DFT results

Q: What does rev-vdW-DF2 give for ReMoTe4 in C2/m, monoclinic (+2.4% uniaxial strain along [010], other dimensions held)?
A: The mean density of states in a window of roughly ±0.4 eV centred on EF is 0.426 states/eV per atom and the axial stress under uniaxial loading (tensile positive) is 2.368 GPa.

Task: estimate the PBE result for WNbB4 in P-6m2, hexagonal.
Answer: mean density of states in a window of roughly ±0.4 eV centred on EF 0.240 states/eV per atom

Q: What does PBE give for Ir2MoZrSi2 in Pmc2_1, orthorhombic (at 2 GPa)?
A: The mean density of states in a window of roughly ±0.4 eV centred on EF is 0.501 states/eV per atom.

Q: What does PBEsol give for a nanosheet of WTe2?
A: The mean density of states in a window of roughly ±0.4 eV centred on EF is 0.224 states/eV per atom.

Q: What does PBEsol give for PdNiMn2 in P4/mmm, tetragonal?
A: The mean density of states in a window of roughly ±0.4 eV centred on EF is 0.627 states/eV per atom and the largest local spin magnetic moment μ_spin is 3.898 μB.

Task: estimate the LDA result for WMoReSe9 in P3m1, trigonal (remark: doubtful).
Answer: mean density of states in a window of roughly ±0.4 eV centred on EF 0.682 states/eV per atom

Q: What does rev-vdW-DF2 give for Pb2Si4C3Ge3 in P3m1 (at 1 GPa)?
A: The mean density of states in a window of roughly ±0.4 eV centred on EF is 0.219 states/eV per atom.

Task: estimate the GFN1-xTB (tight binding) result for Mo2WTaS8 in Pmm2, orthorhombic (+1.6% uniaxial strain along [001], other dimensions held).
Answer: mean density of states in a window of roughly ±0.4 eV centred on EF 0.308 states/eV per atom, E_strain 2.265 meV atom⁻¹ and axial stress under uniaxial loading (tensile positive) 2.580 GPa

Q: What does PBE give for cubic GaMo4Se8?
A: The mean density of states in a window of roughly ±0.4 eV centred on EF is 0.378 states/eV per atom, the spin polarisation of the electronic states near the Fermi level is -26.19 % and the largest local spin magnetic moment μ_spin is 0.205 μB.

Q: What does PBE give for Pt3Sb2Se2 in I2_13, cubic (on the lattice of Pt3Bi2Se2)?
A: The mean density of states in a window of roughly ±0.4 eV centred on EF is 0.323 states/eV per atom.

Q: What does LAK give for W3Ti2NbN6 in P3m1, trigonal?
A: The mean density of states in a window of roughly ±0.4 eV centred on EF is 0.390 states/eV per atom.

Q: What does vdW-DF2 give for Pd4PtCo4Fe3 in Pmm2, orthorhombic?
A: The mean density of states in a window of roughly ±0.4 eV centred on EF is 0.789 states/eV per atom, the spin polarisation of the electronic states near the Fermi level is -60.10 % and the largest local spin magnetic moment μ_spin is 2.933 μB.

Task: estimate the PBE result for In2Fe in Fmmm, orthorhombic (on the lattice of FeSn2).
Answer: mean density of states in a window of roughly ±0.4 eV centred on EF 0.727 states/eV per atom and largest local spin magnetic moment μ_spin 2.071 μB

Task: estimate the PBE result for Si6CGe5 in P3m1, trigonal (-3% biaxial strain in the (0001) plane).
Answer: mean density of states in a window of roughly ±0.4 eV centred on EF 0.105 states/eV per atom

Task: estimate the LDA result for InBPAs in Pm, monoclinic.
Answer: mean density of states in a window of roughly ±0.4 eV centred on EF 0.094 states/eV per atom

Q: What does rev-vdW-DF2 give for SnWSe4 in Pmn2_1, orthorhombic (at 2 GPa)?
A: The mean density of states in a window of roughly ±0.4 eV centred on EF is 0.429 states/eV per atom.

Task: estimate the r²SCAN result for Ti3C2Ge MAX phase (remark: doubtful: the average over energy may be far from the value at the Fermi level itself, and can even change the other way).
Answer: mean density of states in a window of roughly ±0.4 eV centred on EF 0.299 states/eV per atom

Task: estimate the PBE result for Bi in P4/nmm, tetragonal.
Answer: mean density of states in a window of roughly ±0.4 eV centred on EF 0.593 states/eV per atom

Q: What does GFN1-xTB (tight binding) give for ReMo3S8 in Pmm2, orthorhombic (remark: doubtful: it relaxed to a cell whose proportions differ from the given one's by over 8%)?
A: The mean density of states in a window of roughly ±0.4 eV centred on EF is 0.275 states/eV per atom, the shear modulus (VRH average) is 19.65 GPa, the Young's modulus (Voigt–Reuss–Hill average) is 52.34 GPa and the VRH Poisson's ratio is 0.332.

Q: What does optB88-vdW give for NbPt2Si3 in Pmc21?
A: The mean density of states in a window of roughly ±0.4 eV centred on EF is 0.314 states/eV per atom.

Task: estimate the r²SCAN result for Nb4TaHfN6 in Pm, monoclinic (-3.6% uniaxial strain along [010], other dimensions held).
Answer: mean density of states in a window of roughly ±0.4 eV centred on EF 0.266 states/eV per atom, E_strain 28.85 meV atom⁻¹ and axial stress under uniaxial loading (tensile positive) -24.36 GPa

Q: What does WC give for RuWO4 in Pmmm, orthorhombic (remark: doubtful: the average over energy may be far from the value at the Fermi level itself, and can even change the other way)?
A: The mean density of states in a window of roughly ±0.4 eV centred on EF is 0.500 states/eV per atom.

Q: What does PBE give for V2Ta3Hf2C7 in R3m, rhombohedral?
A: The mean density of states in a window of roughly ±0.4 eV centred on EF is 0.343 states/eV per atom.

Q: What does vdW-DF2 give for Ni4Cu5Sn3 in P3m1?
A: The mean density of states in a window of roughly ±0.4 eV centred on EF is 0.552 states/eV per atom.